Calculated properties

DFT (PBEsol) predicts that Al incorporated on the Zn sublattice (AlZn) (site 2 of 5) in trigonal CdZn5O6 [P3m1] (sublattice concentration 1/20) (remark: doubtful) has a substitutional energy of -3.23 eV.

DFT (PBE) gives Fe incorporated on the Al sublattice (FeAl) (site 7 of 7) in triclinic Al13Os4 [P-1] (sublattice concentration 1/26) a cell parameter a of 4.277 Å, a unit-cell parameter b of 7.741 Å, a lattice constant c of 9.075 Å, an avg. dopant–NN distance (12 neighbors) of 2.701 Å and a volume change per atom of -0.460 %.

HSE06@PBE gives hexagonal ordered Ge0.75Si0.25(10-10) [P6_3mc] (7.0 Å layer with hydrogen surface passivation) a VBM depth below vacuum of 4.95 eV.

HSE06@PBE gives monoclinic ordered Cd0.4Zn0.6S [Cm] a calculated largest energy gap near the Fermi level of 2.486 eV and a calculated electronic gap between occupied and empty levels of 2.486 eV.

DFT (PBEsol) gives Tl2Ga2SeTe3 [Fmm2] a calculated electronic gap between occupied and empty levels of 0.179 eV and a calculated largest energy gap near the Fermi level of 0.209 eV.

GLLB-SC gives an atomically thin sheet of 2H-molybdenum ditelluride [P6_3/mmc] (3 layers thick) (remark: doubtful) a harmonic average of the effective mass of holes over crystal directions of 2.057 m₀.

Experimentally, MoO3 (Pnma) has an ionisation energy of 9.5 eV. DFT (r2SCAN) gives a sheet of α-MoO3 [Pnma] (1 layer) a VBM depth below vacuum of 8.86 eV.

PET-MAD-S 1.6 (machine-learned potential) gives tetragonal ordered Sn0.5Ge0.5Te(110) [P4/mmm] (slab thickness = 12.2 Å) a specific surface energy of 0.12 J m-2.

HSE06@PBE predicts that trigonal Cs2PtC2(11-20) [P-3m1] (slab thickness = 8.4 Å) has a calculated minimum direct energy gap of 1.648 eV.

DFT (PBEsol) predicts that Ga2OSTe [Imm2] has a cell parameter a of 6.735 Å, a unit-cell parameter b of 6.959 Å and a lattice constant c of 9.236 Å.

DFT (PBEsol) predicts that neutral interstitial La (La(i)) in tetragonal LaFeSi [P4/nmm] (24 atoms per supercell) has a density of states N(E) averaged over approximately EF ± 0.4 eV of 0.723 states/eV per atom.

DFT (PBEsol) predicts that monoclinic Ca4CTeI2(010) [C2/m] (slab thickness = 8.3 Å) has a calculated E_gap of 1.20 eV.